## reaction Ru(acac)2(CO)* → Ru(acac)(CO)* + acac* on Ru(10-15), acac: acetylacetonate
RPBE//rev-vdW-DF2 results
remark: the barrier may be far too high, as the path may not begin at the reactant's lowest pose; no saddle, and the path may rise further
E_max(proposed path) − E(adsorbed reactant): 0.65 eV

## amorphous InGaZnO4 (cooled at 3 K/ps), O atom (bonded to 1 In, 1 Ga and 1 Zn; 2.03 Å from the defect) at interstitial H (charge +1; as a hydroxyl; nearest metals Zn at 2.4 Å, Zn at 2.5 Å, In at 2.7 Å, Ga at 2.7 Å and Zn at 2.8 Å)
r2SCAN results
remark: not checked against measurements; a learned potential made the glass; includes a lasting rearrangement of the glass; without the cell's charged background, about 0.2 eV higher per unit of positive charge; with the core hole its sign may differ
initial-state O 1s core-level shift (CLS) from the mean O binding energy in the defect-free film: 0.10 eV
change in the atom's initial-state O 1s binding energy on introducing the defect: 0.04 eV

## single gas-phase pair of neutral Rb and Zr atoms, collision treated classically, repulsive wall only, lowest state found, as a function of relative translational energy
scalar-relativistic LDA results
remark: not checked against measurements
cross section for momentum transfer at an energy of 100 eV: 5.02 Å²
cross section for momentum transfer at an energy of 300 eV: 3.07 Å²
cross section for momentum transfer at an energy of 1000 eV: 1.60 Å²
cross section for momentum transfer at an energy of 3000 eV: 0.836 Å²

## polar orthorhombic ZrO₂ (space group 29) with cation-site Ca at 3.12% and compensating O vacancies on 1.56% of the O sublattice, (111) film, +1% biaxial strain, one Zr₃₁CaO₆₃ SQS, lowest-barrier unconstrained switching path found, 32 f.u.
LDA results
remark: not checked against measurements
ΔEsw (switching barrier): 16.3 meV per formula unit

## bare W(110), reaction HfCl4 → HfCl3* + Cl* at a full inhibitor layer of trimethoxy(phenyl)silane (bound by SiPh(OMe)3 → SiC9H13O3* + ½ H2; 1.3 per nm²), less one molecule per cell,, 1.48 nm² cell
r2SCAN+rVV10 results
TS bond length of the reacting Hf–Cl pair: 3.03 Å
TS bond length of the reacting Cl–W pair: 2.78 Å

## 4H-SiC [P63mc], Co on Si's site, 4H polytype, charge -1, spin 2, on the hexagonal site of Si, about Cs symmetry, nucleus: C with 4 Si at 1.87 to 1.89 Å, 4.75 Å from the atom with the most spin, mean of 4 alike
HSE06 results
remark: the ground state is unsure
A_iso(¹³C): 1.80 MHz
¹³C anisotropic hyperfine parameter b (A∥ = a + 2b): 0.63 MHz
Voronoi spin population of the atom: 0.017 electrons
PAW-sphere s spin population of the atom: 0.001 electrons
p-orbital spin population in the atom's PAW sphere: 0.010 electrons

## Si(111) with a full top-site Cl termination (one Cl per top Si atom) after adsorbing 10.4 Cl per nm², surface unit cell of 1.15 nm²
r2SCAN+rVV10 results
remark: a rebuilt layer, which a real surface needn't reach
mean net atomic charge (Bader) before modification, surface Si that gains 1 added Cl neighbours: -0.01 e
average Bader charge on surface Si atoms with 1 added Cl, after surface modification: 0.67 e
mean d(Si–Si) of intact back bonds, pre-modification, surface Si receiving 1 added Cl: 2.354 Å
average length of the unbroken Si–Si back bonds after surface modification, for surface Si atoms with 1 added Cl attached: 2.349 Å

## near-interfacial V_O defect with one Se atom added, a-SiO₂ on a-InGaZnO₄, model #2, d_int = 1.2 Å (in a-InGaZnO₄, from interface #1)
r2SCAN results
remark: one site in one model; not checked against measurements
binding energy Eb referenced to an isolated Se atom, positive for a bound state, with the defect charge unchanged at 0: 3.93 eV

## diffusion of the Si self-interstitial along the coincidence interface of tetragonal WSi2(110) with N-terminated TiN(111), 4:9 lattice match, 0.2° rotation, strains of 1.2% and 0.4% in TiN
RPBE results
remark: the same calculation in r2SCAN missed its lab check; an idealized interface
energy of the defect at the boundary minus that of the same defect in bulk WSi₂: -5.97 eV

## hexagonal La₂O₃ [P3̄m1, No. 164], Pd_La center, Δμi = 0 for all elements, relative to the elemental phases
HSE06 results
remark: a hybrid suits this metal reservoir poorly; not checked against measurements
E_form (EF at midgap): 7.55 eV
most stable charge state with the Fermi level at midgap: -1 e
formation energy in the +3 charge state with the Fermi level at the valence band maximum: 5.60 eV
formation energy in the +2 charge state with the Fermi level at the valence band maximum: 6.40 eV
formation energy in the +1 charge state with the Fermi level at the valence band maximum: 7.64 eV
formation energy in the -1 charge state with the Fermi level at the valence band maximum: 10.19 eV

## MoPt [Pmma]
TASK results
remark: not checked against measurements
ballistic conductance per unit area across the (001) plane: 0.460 ×10¹⁵ S/m²
ballistic conductance per unit area across the (100) plane: 0.755 ×10¹⁵ S/m²
ballistic conductance per unit area across the (010) plane: 0.852 ×10¹⁵ S/m²
ballistic conductance per unit area across the (110) plane: 0.906 ×10¹⁵ S/m²
ballistic conductance per unit area across the (101) plane: 0.674 ×10¹⁵ S/m²
ballistic conductance per unit area across the (011) plane: 0.814 ×10¹⁵ S/m²

## amorphous InGaZnO_x (In/Ga/Zn molar ratio 2/2/1), Zn atom (bonded to 4 O at 1.94 to 2.12 Å), pristine structure from quench run 2
HSE06 on r2SCAN geometries results
remark: such values missed their lab check; a learned potential made the glass
QCC C_Q for Zn-67: -18.3 MHz

## freestanding (001)-oriented tetragonal HfO₂ (P42/nmc) thin film with a thickness of 5 cation layers, clean slab, indexed to a 3.6 × 3.6 × 5.2 Å bulk cell
r2SCAN+rVV10 results
remark: not checked against measurements; it may have no barrier to the lower form; only metastable
cation interlayer distance d_1,2, counted from the surface and averaged over the two sides of the slab: 2.625 Å
cation interlayer distance d_2,3, counted from the surface and averaged over the two sides of the slab: 2.606 Å

## 180° domain boundary on (112̄0) in wurtzite Al₀.₉₁₇Lu₀.₀₈₃N, armchair IDB, one randomly generated alloy supercell, N = 240 sites
PBEsol on r2SCAN+rVV10 geometries results
remark: not checked against measurements
wall energy: 253 mJ/m²
mean DW migration barrier, planar wall, per step: 254 mJ/m²

## the gas-phase reaction PdCl2(tmeda) → PdCl(tmeda) + Cl, tmeda: tetramethylethylenediamine
PBE0-D3(BJ) results
remark: not checked against measurements
ΔH_diss(298 K) of the bond: 328.1 kJ mol⁻¹
reaction entropy at 298 K and 1 bar: 163 J/(mol K)

## Si (Fd-3m) doped with 1.85 at.% substitutional Al (9.2×10²⁰ cm⁻³), periodic dopants in the neutral charge state, lattice vectors of the r2SCAN-relaxed undoped host, spin-orbit effects omitted
LAK on r2SCAN geometries results
remark: not checked against measurements
penetration of the Fermi level into the valence band of the impurity-free host with as many holes in a uniform negative background: 0.283 eV